## zircon (ZrSiO₄), pair made of phosphorus at the silicon position and phosphorus at the silicon position (P_Si–P_Si), charge +1, spin 1/2, about Cs symmetry, nucleus: P with 4 O at 1.52 to 1.55 Å, part of the defect, 3.7 Å from the atom with the most spin
HSE06 results
remark: this charge is never the stable one; the isotropic part lacks core polarization
isotropic ³¹P hyperfine coupling a: 1.50 MHz
axial ³¹P hyperfine coupling b (A∥ = a + 2b): 2.66 MHz

## 3C-GaP, pair made of a vacant phosphorus site and interstitial hydrogen (Va_P–Hᵢ), charge -1, spin 1/2, about Cs symmetry, nucleus: P with 4 Ga at 2.35 to 2.40 Å, 2.4 Å from the atom with the most spin
r2SCAN on HSE06 geometries results
remark: the isotropic part lacks core polarization
isotropic ³¹P hyperfine coupling a: 207 MHz
axial ³¹P hyperfine coupling b (A∥ = a + 2b): 19.2 MHz

## zincblende InP [#216], pair made of oxygen at the phosphorus position and a vacant indium site (O_P–Va_In), charge -1, spin 1/2, about Cs symmetry, nucleus: P with 3 In at 2.55 Å, with the most spin
r2SCAN on HSE06 geometries results
remark: the isotropic part lacks core polarization
isotropic ³¹P hyperfine coupling a: 375 MHz
axial ³¹P hyperfine coupling b (A∥ = a + 2b): 223 MHz